| Compound | Symmetry | Case | Theory | Remark | Result |
|---|---|---|---|---|---|
| Ca8Y | I4/mmm | - | GGA-PBEsol | - | C33 24.81 GPa; C44 14.25 GPa; isotropic Poisson ratio (VRH) 0.310; isotropic aggregate V_P 4.024 km s⁻¹; polycrystalline transverse sound velocity 2.112 km s⁻¹; Debye temperature from elastic wave velocities 206.8 K |
| monoclinic TiCr2MnO8 | Cm, monoclinic | - | r2SCAN+rVV10 | - | net magnetic moment μ 0.58 Bohr magnetons per atom |
| cubic Ni3Sn7 | Im-3m, cubic | neutral V(Sn) (7-fold site), 40-atom cell, Sn-rich | HSE | doubtful: it includes the strain energy of another functional's geometry | E_f -0.25 eV |
| tetragonal MgSnN2(1 1 0) | I-42d, tetragonal | 3.4 Å film | MS1 | doubtful: it includes the strain energy of another functional's geometry | surface formation energy 1.51 J/m^2 |
| La2Zr3Zn2 | - | thin film exposing the (11-20) face, about 8 Å thick (on the ordered crystal's own axes), with Y for the outermost La | r²SCAN | - | work function 3.52 eV |
| monoclinic La3CuO6(1 1 0) | P2/m, monoclinic | 9.5 Å film | r2SCAN+D3(BJ)-ATM | - | valence band maximum below the vacuum level 5.33 eV |
| rhombohedral Sc2Hf2Co3 | R-3m, rhombohedral | - | GGA-PBEsol | - | lowest zone-center optical phonon frequency (negative if imaginary) 117.1 cm⁻¹ |
| trigonal MoCrC | P3m1, trigonal | neutral Cr(Mo), 27-atom cell | r²SCAN | - | mean density of states in a window of roughly ±0.4 eV centred on E_F 0.716 states/eV per atom |
| rhombohedral Sn3PtS7Te | R3m, rhombohedral | neutral V(Sn), 24-atom cell | HSE | - | computed largest energy gap near the Fermi level 0.900 eV; computed energy gap between occupied and unoccupied states 0.900 eV |
| Ag4Au2Cu | Immm | - | PET-OMat-S (machine-learned potential) | doubtful: the cell and its end members may not have kept one structure | formation energy referenced to the Immm phases of Ag6Cu and Au6Cu -36.14 meV per atom |
| hexagonal V4ZnAlC2(11-20) | P-6m2, hexagonal | 7.2 Å film | BEEF-vdW | doubtful: it includes the strain energy of another functional's geometry | surface formation energy 2.79 J/m^2 |
| tetragonal Co5Ga4Al(1 1 0) | P4/mmm, tetragonal | 8.0 Å film | r²SCAN | - | mean density of states in a window of roughly ±0.2 eV centred on E_F 0.625 states/eV per atom |
| antiferrodistortive SrTiO3 | - | Si(O) (4-fold site), 1 in 24 | HSE | - | unit cell dimension a 5.675 Å; c-axis length 7.787 Å; average bond length at the dopant site (2 nearest neighbors) 2.347 Å; lattice volume change on a per-atom basis 6.215 % |
| monoclinic Zr2VSe6 | C2/m, monoclinic | - | HSE06+D3(BJ) | - | computed bandgap energy 0.00 eV |
| tetragonal Ni2AuZn | P4/mmm, tetragonal | neutral Au(Zn), 32-atom cell | r²SCAN | - | mean density of states in a window of roughly ±0.4 eV centred on E_F 0.769 states/eV per atom; spin polarization ratio near the Fermi energy -56.33 %; net spin magnetisation per cell 6.343 μB; highest spin magnetic moment among all atomic sites 0.440 μB |
| monoclinic Y8Co3CuS4 | Cm, monoclinic | - | MACE-MPA-0 (machine-learned potential) | - | polycrystalline transverse sound velocity 2.895 km s⁻¹; Debye temperature from elastic wave velocities 345.7 K |
| cubic KBaSb(1 1 0) | F-43m, cubic | 17.3 Å film | MGGAC | - | valence band maximum below the vacuum level 3.26 eV |
| Ti4VGa5 | P4/mmm | (110) surface, 7.7 Å film | r²SCAN | doubtful: the cells may be in different spin or electronic states, so their differences needn't come from the stated change | surface formation energy 1.59 J/m^2 |
| rhombohedral CrWN2 | R3m, rhombohedral | - | GGA-PBEsol | not the ground state | V/N 9.2 Å³ per atom |
| monoclinic MnNiS4 | C2/m, monoclinic | - | r2SCAN+rVV10 | - | V/N 17.1 Å³ per atom |
| rhombohedral Zr3NbRu | R3m, rhombohedral | - | GGA-PBEsol | - | V/N 18.8 Å³ per atom |
| alpha-Co | P63/mmc | Na substituting for Co, 1 in 36 | r²SCAN | - | mean density of states in a window of roughly ±0.4 eV centred on E_F 0.865 states/eV per atom; spin polarization ratio near the Fermi energy -68.37 %; net spin magnetisation per cell 60.12 μB; highest spin magnetic moment among all atomic sites 1.868 μB |
| hexagonal Na3Ba3PBi2(10-10) | P-62m, hexagonal | 7.2 Å film | GGA-PBEsol | - | CBM depth below vacuum 2.92 eV |
| hexagonal TiPd2In | P63/mmc, hexagonal | - | PET-MAD-S 1.6 (machine-learned potential) | without LO-TO splitting | maximum zone-center phonon frequency (no LO-TO splitting) 214 cm⁻¹ |